W2NbCN2 [Cm], Cm order with 67% unlike pairs
functional: GGA-PBE
formation energy from the elements: -0.39 eV per atom

half-Heusler LuNiBi [F4̄3m, #216]
functional: GGA-PBE
remark: doubtful
Voigt–Reuss–Hill shear modulus: 46.14 GPa
isotropic Young's modulus in the Voigt–Reuss–Hill (VRH) scheme: 116.7 GPa
elastic constant C11: 157.4 GPa
elastic constant C12: 45.38 GPa
elastic constant C44: 40.52 GPa
Poisson's ratio (Hill): 0.265

Hf2N2FBr, sheet
functional: GGA-PBEsol
remark: doubtful
electron affinity χ: 3.90 eV

chromium dioxide [Pnma, #62], moments aligned ferromagnetically
functional: GGA-PBEsol
electronic DOS in a window of about ±0.4 eV centered on the Fermi energy: 0.374 states/eV per atom
spin polarisation near the Fermi level: 99.79 %
max. atomic spin moment m_s: 1.684 Bohr magnetons

B₂PN, 2D sheet, -0.8% uniaxial strain along the shortest lattice vector
functional: GGA-PBE
ionisation energy: 4.76 eV

Cs₂CdPbBr₆ [Fm3̄m, #225], +2% (001) biaxial strain
functional: GGA-PBE
electron band mass: 0.27 m_e

L12 Fe3Ga [Pm-3m]
functional: MACE-MPA-0 (machine-learned potential)
Voigt–Reuss–Hill shear modulus: 46.78 GPa
isotropic Young's modulus in the Voigt–Reuss–Hill (VRH) scheme: 126.5 GPa
elastic constant C11: 161.7 GPa
elastic constant C12: 132.3 GPa
elastic constant C44: 96.29 GPa
Poisson's ratio (Hill): 0.352

RuIr [P4/mmm, #123]
functional: GGA-PBEsol
formation energy from the elements: -0.03 eV per atom

K₂CdSiSe₄ [I4̄, #82], +1.5% axial strain along [110] at fixed cross-section
functional: GGA-PBE
remark: without LO-TO splitting
highest-frequency Γ mode without LO–TO splitting: 389 1/cm

ordered CdS₀.₇₅Se₀.₂₅ [Pm, #6]
functional: GGA-PBEsol
minimum optical phonon frequency ω_min at the Γ point (imaginary modes negative): 37.94 1/cm

LuGaO₃ [P3m1, #156], -2.4% (0001) biaxial strain
functional: MACE-MPA-0+D3(BJ) (machine-learned potential)
elastic strain energy: 15.05 meV/atom
mean in-plane stress σ_∥ (positive = tensile): -8.573 GPa

ZrSi₂N₄ [Pm, #6], uniaxial strain ∥ [100]: -2%
functional: GFN1-xTB (tight binding)
calculated energy band gap: 1.35 eV

ordered Ga₀.₇₅Al₀.₂₅P₀.₅As₀.₅ [Amm2, #38], uniaxial strain ∥ [010]: -2.4%
functional: GGA-PBE
a-axis length: 3.978 Å
lattice constant b: 7.759 Å
lattice parameter c: 11.36 Å
density ρ: 4.243 g/cc
mean nearest-neighbor separation: 2.403 Å
distance from aluminum to the closest atom in its first coordination shell: 2.396 Å

19H-silicon carbide [P3m1, #156]
functional: GLLB-SC
calculated energy band gap: 3.32 eV
experiment: SiC (phase not stated): band gap = 3.26 eV

BeZnSe2 [P3m1], +4.5% shear strain between [1-100] and [0001]
functional: HSE06@PBE
calculated E_g^dir: 3.306 eV

Pb₃Zn₃TeS₂Se₃ [P31m, #157]
functional: GGA-PBE
calculated E_g^dir: 1.240 eV

CdZn5O6 [P3m1]
functional: HSE06@PBE
calculated energy band gap: 1.78 eV

ordered In₀.₅Al₀.₅N [P3m1, #156]
functional: PET-OMAD-S (machine-learned potential)
formation energy from the elements: -0.65 eV per atom

PbTi₂SiO₈ [P3m1, #156]
functional: SevenNet-0 (machine-learned potential)
formation energy from the elements: -2.34 eV per atom

yttrium tantalate [P4̄m2, #115]
functional: GGA-PBEsol
remark: doubtful
electron band mass: 0.65 m_e

CuFeSe₂O₈ [C2/m, #12]
functional: PBE+U
formation energy from the elements: -1.16 eV per atom

SnSi₁₃ [R3, #146]
functional: GGA-PBEsol
static k value: 14.1

w-BN [P63mc], -1% uniaxial strain along [11-20]
functional: GGA-PBEsol
a-axis length: 2.539 Å
lattice parameter c: 4.207 Å
density ρ: 3.529 g/cc
mean nearest-neighbor separation: 1.552 Å
distance from nitrogen to the closest atom in its first coordination shell: 1.552 Å
longest N bond length in the first coordination shell: 1.575 Å
experiment: unstrained BN (w-BN, P63mc): a = 2.55, c = 4.213 Å (298 K, X-ray structural analysis); unstrained BN (wurtzite, P63mc): density = 3.48 g/cm³ (300 K)

TiVO₃ [R3c, #161], -2% (101̄0) biaxial strain
functional: GGA-PBE
atomic volume: 10.1 Å^3/atom

Ga₅AlN₆ [Cm, #8], +4.5% (100) biaxial strain
functional: r²SCAN
m_h* (harmonic average over directions): 0.425 m_e

LaBiAl₂O₆ [P4₂/mcm, #132]
functional: PBEsol+D3
remark: doubtful: it includes the strain energy of another functional's geometry
formation energy from the elements: -2.93 eV per atom

Re2WMoO12 [P4mm]
functional: GGA-PBEsol
electronic DOS in a window of about ±0.4 eV centered on the Fermi energy: 0.158 states/eV per atom

LiBiSe₃ [R3̄c, #167]
functional: PET-OMAD-S (machine-learned potential)
atomic volume: 24.0 Å^3/atom

PbAl₂TiO₆ [R32, #155]
functional: GGA-PBEsol
m_h* (harmonic average over directions): 1.569 m_e

MoReS₂Se₂ [Cm, #8]
functional: PBE+D3(BJ)
formation energy from the elements: -0.58 eV per atom

SnGeAs2 [P3m1]
functional: PBE+D3(BJ)
atomic volume: 29.4 Å^3/atom

Li₇Mn₄IrO₁₂ [C2, #5]
functional: MACE-MPA-0 (machine-learned potential)
minimum optical phonon frequency ω_min at the Γ point (imaginary modes negative): 58.16 1/cm